orthorhombic ZnMgSi2O6 (space group Pbcn, no. 60) / an optimally tuned hybrid (PBE-based) / optimally tuned short-range exact-exchange fraction: 34.8 % / spread of the WF selected for tuning: 0.83 Å²
monoclinic GeWO4 (space group C2/c, no. 15) / an optimally tuned hybrid (PBE-based) / optimally tuned short-range exact-exchange fraction: 22.4 % / spread of the WF selected for tuning: 1.20 Å²
orthorhombic CdSiP2 (space group Pna21, no. 33) / an optimally tuned hybrid (PBE-based) / optimally tuned short-range exact-exchange fraction: 23.9 % / spread of the WF selected for tuning: 3.06 Å²
orthorhombic AlOBr (space group Pmmn, no. 59) / an optimally tuned hybrid (PBE-based) / optimally tuned short-range exact-exchange fraction: 47.1 % / spread of the WF selected for tuning: 1.65 Å²
ilmenite-type NbLiO3 (space group R-3, no. 148) / an optimally tuned hybrid (PBE-based) / optimally tuned short-range exact-exchange fraction: 23.2 % / spread of the WF selected for tuning: 1.09 Å²
SrH2 (space group Fm-3m) / an optimally tuned hybrid (PBE-based) / optimally tuned short-range exact-exchange fraction: 41.5 % / spread of the WF selected for tuning: 1.70 Å²
Rb2MoSe4 (space group P21/m) / an optimally tuned hybrid (PBE-based) / optimally tuned short-range exact-exchange fraction: 24.3 % / spread of the WF selected for tuning: 2.71 Å²
trigonal Sn2K3O3Br (space group P-3m1, no. 164) / an optimally tuned hybrid (PBE-based) / optimally tuned short-range exact-exchange fraction: 36.8 % / spread of the WF selected for tuning: 3.43 Å²
K3CuAu2As2 (space group C2/m) / an optimally tuned hybrid (PBE-based) / optimally tuned short-range exact-exchange fraction: 24.5 % / spread of the WF selected for tuning: 3.56 Å²
GeSF2 (space group I-4m2) / an optimally tuned hybrid (PBE-based) / optimally tuned short-range exact-exchange fraction: 25.7 % / spread of the WF selected for tuning: 1.35 Å²
monoclinic Cs4Br3Cl9 (space group Pm, no. 6) / an optimally tuned hybrid (PBE-based) / optimally tuned short-range exact-exchange fraction: 41.2 % / spread of the WF selected for tuning: 6.30 Å²
Cs4Br9Cl3 (space group Pm) / an optimally tuned hybrid (PBE-based) / optimally tuned short-range exact-exchange fraction: 43.1 % / spread of the WF selected for tuning: 8.22 Å²
monoclinic ReLi5O6 (space group C2/m, no. 12) / an optimally tuned hybrid (PBE-based) / optimally tuned short-range exact-exchange fraction: 22.3 % / spread of the WF selected for tuning: 1.08 Å²
GaSbO4 (space group Cmmm) / an optimally tuned hybrid (PBE-based) / optimally tuned short-range exact-exchange fraction: 26.2 % / spread of the WF selected for tuning: 0.84 Å²
rhombohedral MoTiK2O6 (space group R3m, no. 160) / an optimally tuned hybrid (PBE-based) / optimally tuned short-range exact-exchange fraction: 20.4 % / spread of the WF selected for tuning: 1.24 Å²
orthorhombic K2SeS2 (space group Cmc21, no. 36) / an optimally tuned hybrid (PBE-based) / optimally tuned short-range exact-exchange fraction: 34.1 % / spread of the WF selected for tuning: 3.85 Å²